HSE06 predicts that In1 Na5 O4 (space group #59) has a calculated VBM–CBM gap of 3.30 eV.

r2SCAN+rVV10 predicts that Mg2 Se4 Sn1 (space group #91) has a calculated VBM–CBM gap of 1.17 eV.

r2SCAN+rVV10 gives Ge5 Hf5 Na1 Sb5 (space group #129) a calculated VBM–CBM gap of 0.00 eV.

HSE06 predicts that Cd3 Na14 O20 Sb4 (space group #2) has a calculated VBM–CBM gap of 3.20 eV.

HSE06 gives Rb4YSc3S8 (space group R-3m) a calculated VBM–CBM gap of 2.89 eV.

r2SCAN gives Ti3TaSn2C3 (space group P21/m) a calculated VBM–CBM gap of 0.00 eV.

HSE06 gives O3 Pt1 Sr1 (space group #62) a calculated VBM–CBM gap of 3.62 eV.

r2SCAN+rVV10 gives Ca2Y2HfSi3O13 (space group P-1) a calculated VBM–CBM gap of 4.65 eV.